First-principles data

When an In atom (neighbours O at 2.08, 2.09 and 2.16 Å; nearest metal Ga at 3.32 Å; 2.11 Å from the defect) with the most spin in its sphere at an O vacancy (charge +1; the missing O was bonded to 2 In and 1 Zn; nearest metals In at 2.1 Å, Zn at 2.5 Å, In at 2.5 Å, Ga at 3.1 Å and Ga at 3.6 Å) in low-density non-crystalline InGaZnO4 (mass density 4.75 g/cm³) is calculated with HSE06 on r2SCAN geometries (remark: a learned potential made the glass; this form is never the stable one in HSE06), the s-projected atomic spin population (PAW sphere) is 0.190 electrons, the n_p↑ − n_p↓ within the atomic PAW sphere is 0.087 electrons and the on-site d spin population (PAW sphere) is 0.004 electrons.